[r2SCAN+rVV10] slab model of the tetragonal Hf₀.₅Zr₀.₅O₂ (110) surface (P42/nmc, free-standing, 6 cation layers), indexed on a 3.6 × 3.6 × 5.2 Å cell, Hf and Zr in alternate planes, with 1 × (3 O replaced by 2 N) on each face per 26 Å² cell (remark: not checked against measurements; the film left that phase as it relaxed, and what it became depends on the search): area-normalized excess energy ΔE/2A (average of both faces, relative to the crystal and free NH₃ and H₂O at 0 K) = 4.920 J m⁻², E_rel w.r.t. bulk monoclinic P21/c, NH₃(g) and H₂O(g) at 0 K = 1437.2 meV per cation, energy to replace 3 O of the bare film with 2 N, using NH₃ and producing H₂O (negative if favored) = 4.465 eV, absolute difference in E_vac between the top and bottom surfaces = 0.04 eV
[HSE06-D3(BJ)//r2SCAN+rVV10 with a ωB97M-V cluster correction] α-quartz SiO₂(0001) with a geminal silanol density of 9.7 nm⁻², etch step (*O)2SiF2 + CF4(g) → (*O)SiF3 + *OCF3 (CF4 breaking the Si-O back bond), 1.44 nm² cell (remark: r2SCAN+rVV10 missed its lab check on barriers; a lower path may exist): Ea (from the adsorbed state) = 4.55 eV, ΔE‡ measured from the separated reactants = 4.42 eV, backward activation energy Ea,b = 2.42 eV, effective barrier (largest energy rise from an earlier to a later state along the pathway) = 4.55 eV
[r2SCAN on r2SCAN+rVV10 geometries] amorphous InGaZnO4 with 6.9 OH per nm², surface O atom (bonded to H and In, and to Al of the adsorbate; 0.4 Å above the adsorbate-free surface's top heavy atom) beside the adsorbed product of the step O-H* + AlMe3 → O-AlMe2* + CH4, coverage 0.86 per nm² (remark: one small patch, and a learned potential made the glass; the surface is metastable, as it has a lower form; the product may have lower forms): ground-state q_Bader(O) = -1.39 e, q_Bader(O) with the core hole (hole charge included) = -0.83 e
[HSE06 on r2SCAN+rVV10 geometries] a free-standing (100) film of 6 cation layers cut from monoclinic (P21/c) HfO2, bare (remark: not checked against measurements): surface energy (mean of both faces) = 1.82 J m⁻², ΔE vs. bulk monoclinic (P21/c) = 515.5 meV per cation, absolute difference in E_vac between the top and bottom surfaces = 0.00 eV
[RPBE] a 6-atom Cu cluster on W(110), lowest form found, unreacted with the surface (remark: the same calculation in r2SCAN+rVV10 missed its lab check): cluster binding energy per atom vs. separated adatoms on the surface (positive = bound) = 0.16 eV, single-atom removal energy, referenced to an isolated adatom on the surface = 0.25 eV, excess energy per atom relative to the bulk metal = -0.19 eV, Eb = (E_slab + n E_atom − E_cluster/slab)/n = 3.23 eV, energy cost of dividing into two surface-bound clusters with 4 and 2 atoms = 0.32 eV, energy cost of dividing into two surface-bound clusters with 3 and 3 atoms = 0.35 eV
[HSE06-D3(BJ)//r2SCAN+rVV10] non-crystalline Al₂O₃ with 7.2 surface OH groups per square nanometer, inhibitor layer of acetylacetone (enol) (bound by Hacac + OH* → C5H7O2* + H2O), 1.11 nm² cell (remark: r2SCAN+rVV10 missed its lab check on layers' densities and losses; one patch of a glass that a learned potential made; the slab has a lower form): θ_sat, until sites run out or further molecules gain over 0.8 eV less than the first = 2.7 molecules per nm²
[rev-vdW-DF2] loss of one H atom from adsorbed CH₂N to the Ru(0001) surface, leaving HCN* and H* (remark: not checked against measurements): ΔE_rxn (species adsorbed separately) = 0.12 eV
[r2SCAN meta-GGA] gallium mononitride (space group P6₃mc, No. 186), wurtzite structure, in shear on (0001) along [1-100], other stresses relaxed: true shear stress τ at γ = 21% = 17.2 GPa, true shear stress τ at γ = 24.5% = 19.0 GPa, true shear stress τ at γ = 28% = 20.3 GPa, true shear stress τ at γ = 31.5% = 21.2 GPa, true shear stress τ at γ = 33.3% = 21.4 GPa, true shear stress τ at γ = 35% = 21.2 GPa
[RPBE-D3//r2SCAN+rVV10] Hf(NMe2)4 adsorbed on Ge(100)-(2×1), with one OH and one H on each dimer, and every OH on the same side of the row, coverage 0.78 per nm², reacted: HfC8H26N4O (with H2O from the surface, on Ge and O) (remark: not checked against measurements; other products may be lower): adsorption energy of the reacted state relative to the gas-phase molecule (negative if exothermic) = -2.25 eV
[HSE06 hybrid DFT] anatase (titanium(IV) oxide), Ti-site Al, charge 0, spin 1/2, about Cs symmetry, nucleus: O with 1 Al at 1.94 Å and 2 Ti at 2.07 to 2.28 Å, with the most spin (remark: a lower, rearranged state exists): oxygen-17 hyperfine interaction tensor eigenvalue closest to zero = 77.9 MHz, ¹⁷O HFC principal value Aii (second largest in magnitude) = 79.1 MHz, ¹⁷O principal hyperfine coupling constant (largest in magnitude) = -309 MHz, core contribution to the ¹⁷O Fermi contact term = 111 MHz
[LC-ωPBE-D3(BJ)/SMD//B3LYP-D4] the aqueous cleavage of the Si-N bond of Si(OH)3-NHSi(OH)3 (a cluster model of silicon nitride) by water, 3 further explicit waters, in pure water, associative path (remark: this method missed its lab check): Gibbs energy ΔG of the post-reactive complex relative to the reactants at infinite separation (25 °C) = -23.6 kJ/mol
[optB88-vdW//r2SCAN+rVV10] clean (111) facet of Cu, Hf(NO3)4 adsorbed on a full inhibitor layer of aniline (bound by aniline → C6H6N* + ½ H2; 5.4 per nm²), less one molecule per cell,, 1.48 nm² cell (remark: not checked against measurements): adsorption energy of the intact molecule, negative when bound = -0.66 eV